{"formula": "initially bare Pd(111), after adsorbing 3.8 O per nm²", "case": "reaction 1/2 O2(g) → O(surface), 0.79 nm² cell", "xc": "r²SCAN+rVV10", "remark": "this method missed its lab check; its electronic state is in doubt; r2SCAN+rVV10's magnetism here may be an artefact", "mean reaction energy (from zero up to this coverage) [eV]": -1.38, "mean reaction energy (from 1.3 per nm² up to this coverage) [eV]": -1.40}